r2SCAN meta-GGA predicts that a neutral vacant Ta site in Ti$_{4}$TaN$_{4}$ [I4/m] (36-atom cell, μ$_{i}$ = μ$_{i}$(pure element)) has a defect formation energy of 1.87 eV. r2SCAN+D3(BJ) predicts that a (100) slab of monoclinic RbKSb2S4 [C2, no. 5] (thickness t = 15.2 Å) has an ionization potential of 4.53 eV.